Calculated properties

With r2SCAN+U, we obtain for Ag2CuMnO4 (P2/m) an elastic tensor component C44 of 12.0 GPa, an elastic tensor component C55 of 16.3 GPa, an elastic tensor component C66 of 44.6 GPa, an elastic tensor component C15 of 0.3 GPa, an elastic tensor component C25 of -11.3 GPa and an elastic tensor component C35 of -47.7 GPa.
With r2SCAN+rVV10, we obtain for C16H14CoN8 (P21/c) a formation energy from the elements of 0.04 eV/atom.